Simulation summary

crystal, symmetry, system, method, adsorption energy of intact CH4 (r²SCAN) [eV]
Ga2Zn2Sm, "I4/mmm, no. 139", (103) surface, DFT-r2SCAN, -0.16
LiPr2Zn16, R3m, (0001) surface, DFT-r2SCAN, -0.25
Al16Os7Hf6, "Fm-3m, no. 225", (111) surface, DFT-r2SCAN, -0.22
Heusler AlHfNi2, "Fm-3m, no. 225", (110) surface, DFT-r2SCAN, -0.27
Sr2NbO4, I4/mmm, (101) surface, DFT-r2SCAN, -0.18
Co3Ni5, P2/m, (012) surface, DFT-r2SCAN, -0.06
InCo6Sc12, "Im-3, no. 204", (110) surface, DFT-r2SCAN, -0.23
Tb3Cu4Sn2Ge2, Immm, (011) surface, DFT-r2SCAN, -0.30
Ga3Cu2Dy3, "Cmcm, no. 63", (010) surface, DFT-r2SCAN, -0.21
GaRh2Y2, "Immm, no. 71", (001) surface, DFT-r2SCAN, -0.13
PtGeS, Pca21, (100) surface, DFT-r2SCAN, -0.10
Ga7Ca6O16, "I-43d, no. 220", (100) surface, DFT-r2SCAN, -0.27
dehydrated dioptase (copper metasilicate), -, (10-11) surface, DFT-r2SCAN, -0.27
Y2In, P63/mmc, (11-20) surface, DFT-r2SCAN, -0.18
Y12Co6Ag, Im-3, (110) surface, DFT-r2SCAN, -0.23
In5As3S3, "Pmm2, no. 25", (120) surface, DFT-r2SCAN, -0.12
Y2Ge, Pnma, (100) surface, DFT-r2SCAN, -0.31
chalcopyrite lithium indium selenide, -, (110) surface, DFT-r2SCAN, -0.13
Sc5Ge3, "P6_3/mcm, no. 193", (0001) surface, DFT-r2SCAN, -0.36
scandium digermanide, "Cmcm, no. 63", (111) surface, DFT-r2SCAN, -0.13
Cu3Y2, "Cmcm, no. 63", (010) surface, DFT-r2SCAN, -0.11
Ga2TeS2, I41md, (110) surface, DFT-r2SCAN, -0.09
Y3Te2, Pnma, (100) surface, DFT-r2SCAN, -0.21
YCuAl2, R-3m, (0001) surface, DFT-r2SCAN, -0.31